1. V-doped Σ3 (112)[1-10] symmetric tilt grain boundary in bcc Mo, Γ = 1/0.73 atoms/nm²: r2SCAN meta-GGA (remark: this method missed its lab check) min E<sub>seg</sub> vs. substitutional solute in bulk Mo (E<sub>seg</sub> < 0: segregation favored) 0.11 eV